Calculated properties

Nb2HfN (P4/nmm) | PBEsol+DMFT | computed band gap 0.00 eV